First-principles data

Within PBEsol, a free-standing 2D crystal of SiSbSe3 is found to have an E_vac − E_CBM of 4.27 eV.